Computed values

Fe6Ga2B (space group Fm-3m), elements: metals by r2SCAN -> minimum swap energy ΔE_swap over pairs of unlike atoms 1.19 eV
LaAg (space group Pnma) by r2SCAN -> minimum swap energy ΔE_swap over pairs of unlike atoms 1.61 eV
CuZn3InS5 (space group C2221), elements: metals by r2SCAN -> minimum swap energy ΔE_swap over pairs of unlike atoms 0.27 eV
SrAgP (space group P63/mmc), elements: metals by r2SCAN -> minimum swap energy ΔE_swap over pairs of unlike atoms 3.80 eV
Pd5SiSb (space group P4/mmm) by r2SCAN -> minimum swap energy ΔE_swap over pairs of unlike atoms 1.44 eV
Sc5ZrCu4 (space group P4/mmm) by r2SCAN -> minimum swap energy ΔE_swap over pairs of unlike atoms 0.17 eV
TlCu2TaS4 (space group Ama2) by r2SCAN (remark: another defect is cheaper) -> minimum swap energy ΔE_swap over pairs of unlike atoms 1.65 eV
Li2BaGeS4 (space group I-42m) by r2SCAN -> minimum swap energy ΔE_swap over pairs of unlike atoms 1.83 eV
Fe3GaAl (space group R-3m) by r2SCAN -> minimum swap energy ΔE_swap over pairs of unlike atoms -0.04 eV
Li3TaO4 (space group P2/c) by r2SCAN -> minimum swap energy ΔE_swap over pairs of unlike atoms 1.70 eV
Gd2HgS4 (space group Fd-3m) by r2SCAN -> minimum swap energy ΔE_swap over pairs of unlike atoms 1.22 eV
Nd2ZnSb4 (space group P-4m2) by r²SCAN+rVV10 (remark: another defect is cheaper) -> minimum swap energy ΔE_swap over pairs of unlike atoms 2.38 eV